DFT results

Task: estimate the the learned potential PET-OMATPES, at its own relaxed structure and not DFT's result for KVO2 (R-3m).
Answer: volume in a learned potential, at its own relaxed structure 12.31 Å³ per atom, formation energy in a learned potential, at its own relaxed structures -2.269 eV per atom and energy above rivals in a learned potential, at its own relaxed structures 44 meV per atom

Task: estimate the the learned potential PET-OMATPES, at its own relaxed structure and not DFT's result for Na4FeAu3O8 (C2/m, monoclinic).
Answer: volume in a learned potential, at its own relaxed structure 12.90 Å³ per atom, formation energy in a learned potential, at its own relaxed structures -1.056 eV per atom and energy above rivals in a learned potential, at its own relaxed structures 48 meV per atom

Task: estimate the the learned potential PET-OMATPES, at its own relaxed structure and not DFT's result for CrSiO4 (Pmn21, orthorhombic).
Answer: volume in a learned potential, at its own relaxed structure 8.62 Å³ per atom, formation energy in a learned potential, at its own relaxed structures -2.506 eV per atom and energy above rivals in a learned potential, at its own relaxed structures 108 meV per atom

Task: estimate the the learned potential PET-MAD, at its own relaxed structure and not DFT's result for ScBe2CN (P3m1, trigonal).
Answer: volume in a learned potential, at its own relaxed structure 8.67 Å³ per atom, formation energy in a learned potential, at its own relaxed structures -0.955 eV per atom and energy above rivals in a learned potential, at its own relaxed structures 99 meV per atom

Q: What does the learned potential PET-OMATPES, at its own relaxed structure and not DFT's give for Mo3Ni3Ge2P (P-62m, hexagonal)?
A: The volume in a learned potential, at its own relaxed structure is 12.94 Å³ per atom, the formation energy in a learned potential, at its own relaxed structures is -0.306 eV per atom and the energy above rivals in a learned potential, at its own relaxed structures is 30 meV per atom.

Task: estimate the the learned potential PET-MAD, at its own relaxed structure and not DFT's result for SrLa2BeO5 (I4/mcm, tetragonal).
Answer: volume in a learned potential, at its own relaxed structure 13.29 Å³ per atom, formation energy in a learned potential, at its own relaxed structures -3.368 eV per atom and energy above rivals in a learned potential, at its own relaxed structures 45 meV per atom

Task: estimate the the learned potential PET-MAD, at its own relaxed structure and not DFT's result for SrAlSbTe4 (Ama2, orthorhombic).
Answer: volume in a learned potential, at its own relaxed structure 36.44 Å³ per atom, formation energy in a learned potential, at its own relaxed structures -0.800 eV per atom and energy above rivals in a learned potential, at its own relaxed structures 70 meV per atom

Task: estimate the the learned potential PET-MAD, at its own relaxed structure and not DFT's result for NaOsB2O6 (P21, monoclinic).
Answer: volume in a learned potential, at its own relaxed structure 11.63 Å³ per atom, formation energy in a learned potential, at its own relaxed structures -2.005 eV per atom and energy above rivals in a learned potential, at its own relaxed structures 37 meV per atom